DFT results

HfSi₂GeO₈ [P1̄]; PBE0 (remark: doubtful: it includes the strain energy of another functional's geometry); energy of mixing ΔE_mix (reference states: Hf₃GeO₈ and Si₃GeO₈, both in space group C2/m) 84.78 meV/atom